- CaPtSn (P-62m), 119Sn Mössbauer spectrum: r2SCAN meta-GGA δIS (Sn, rel. to CaSnO₃ or SnO₂) 1.81 mm/s, Sn quadrupole splitting -0.53 mm/s, tin electric field gradient (Vzz) 6.19 ×10²¹ V/m², asymmetry parameter of the electric field gradient at Sn 0.40
- tetragonal La₂Rh₄Sb₃Sn (No. 115), 119Sn Mössbauer spectrum: r2SCAN meta-GGA δIS (Sn, rel. to CaSnO₃ or SnO₂) 1.67 mm/s, Sn quadrupole splitting 1.11 mm/s, tin electric field gradient (Vzz) -13.4 ×10²¹ V/m², asymmetry parameter of the electric field gradient at Sn 0.00
- hexagonal AsSn₃Ti₅ (No. 193), 119Sn Mössbauer spectrum: r2SCAN meta-GGA δIS (Sn, rel. to CaSnO₃ or SnO₂) 1.71 mm/s, Sn quadrupole splitting 1.09 mm/s, tin electric field gradient (Vzz) -11.6 ×10²¹ V/m², asymmetry parameter of the electric field gradient at Sn 0.91
- tetragonal SnSr₄Te₅ (No. 79), 119Sn Mössbauer spectrum: r²SCAN+rVV10 δIS (Sn, rel. to CaSnO₃ or SnO₂) 3.73 mm/s, Sn quadrupole splitting 0.59 mm/s, tin electric field gradient (Vzz) -7.10 ×10²¹ V/m², asymmetry parameter of the electric field gradient at Sn 0.00
- rhombohedral In₁₅O₂₄Sn (No. 148), 119Sn Mössbauer spectrum: r2SCAN meta-GGA δIS (Sn, rel. to CaSnO₃ or SnO₂) 0.37 mm/s, Sn quadrupole splitting -0.60 mm/s, tin electric field gradient (Vzz) 7.29 ×10²¹ V/m², asymmetry parameter of the electric field gradient at Sn 0.00
- hexagonal Pd₆SbSn₂ (No. 189), 119Sn Mössbauer spectrum: r2SCAN meta-GGA δIS (Sn, rel. to CaSnO₃ or SnO₂) 1.69 mm/s, Sn quadrupole splitting -1.33 mm/s, tin electric field gradient (Vzz) 16.0 ×10²¹ V/m², asymmetry parameter of the electric field gradient at Sn 0.00
- černýite (copper cadmium tin sulfide), 119Sn Mössbauer spectrum: r2SCAN meta-GGA δIS (Sn, rel. to CaSnO₃ or SnO₂) 1.62 mm/s, Sn quadrupole splitting 0.12 mm/s, tin electric field gradient (Vzz) -1.49 ×10²¹ V/m², asymmetry parameter of the electric field gradient at Sn 0.00
- tetragonal Sc₂SnZn (No. 123), 119Sn Mössbauer spectrum: r2SCAN meta-GGA δIS (Sn, rel. to CaSnO₃ or SnO₂) 1.76 mm/s, Sn quadrupole splitting 1.11 mm/s, tin electric field gradient (Vzz) -13.4 ×10²¹ V/m², asymmetry parameter of the electric field gradient at Sn 0.00
- trigonal F₆NiSnZn (No. 149), 119Sn Mössbauer spectrum: r2SCAN meta-GGA δIS (Sn, rel. to CaSnO₃ or SnO₂) 4.59 mm/s, Sn quadrupole splitting 0.17 mm/s, tin electric field gradient (Vzz) -2.02 ×10²¹ V/m², asymmetry parameter of the electric field gradient at Sn 0.01
- tetragonal AuNb₂Sn (No. 139), 119Sn Mössbauer spectrum: r2SCAN meta-GGA δIS (Sn, rel. to CaSnO₃ or SnO₂) 1.46 mm/s, Sn quadrupole splitting 1.33 mm/s, tin electric field gradient (Vzz) -16.0 ×10²¹ V/m², asymmetry parameter of the electric field gradient at Sn 0.00
- monoclinic F₈PuRbSn₂ (No. 10), 119Sn Mössbauer spectrum: r²SCAN+rVV10 δIS (Sn, rel. to CaSnO₃ or SnO₂) 3.81 mm/s, Sn quadrupole splitting 1.72 mm/s, tin electric field gradient (Vzz) -20.7 ×10²¹ V/m², asymmetry parameter of the electric field gradient at Sn 0.01
- HfTaSnC (P-3m1), 119Sn Mössbauer spectrum: r2SCAN meta-GGA δIS (Sn, rel. to CaSnO₃ or SnO₂) 1.93 mm/s, Sn quadrupole splitting 2.07 mm/s, tin electric field gradient (Vzz) -25.0 ×10²¹ V/m², asymmetry parameter of the electric field gradient at Sn 0.00
- monoclinic Cl₆RaSn₂ (No. 12), 119Sn Mössbauer spectrum: r²SCAN+rVV10 δIS (Sn, rel. to CaSnO₃ or SnO₂) 3.74 mm/s, Sn quadrupole splitting 1.21 mm/s, tin electric field gradient (Vzz) -14.6 ×10²¹ V/m², asymmetry parameter of the electric field gradient at Sn 0.02
- tetragonal Al₂Mg₅Sn (No. 140), 119Sn Mössbauer spectrum: r2SCAN meta-GGA δIS (Sn, rel. to CaSnO₃ or SnO₂) 2.13 mm/s, Sn quadrupole splitting -0.33 mm/s, tin electric field gradient (Vzz) 3.98 ×10²¹ V/m², asymmetry parameter of the electric field gradient at Sn 0.00
- Ba2AlSn2 (Ibam), 119Sn Mössbauer spectrum: r2SCAN meta-GGA δIS (Sn, rel. to CaSnO₃ or SnO₂) 2.06 mm/s, Sn quadrupole splitting -0.45 mm/s, tin electric field gradient (Vzz) 5.21 ×10²¹ V/m², asymmetry parameter of the electric field gradient at Sn 0.51
- trigonal Cs₂Ge₂O₇Sn₂ (No. 164), 119Sn Mössbauer spectrum: r2SCAN meta-GGA δIS (Sn, rel. to CaSnO₃ or SnO₂) 2.59 mm/s, Sn quadrupole splitting 1.91 mm/s, tin electric field gradient (Vzz) -23.0 ×10²¹ V/m², asymmetry parameter of the electric field gradient at Sn 0.00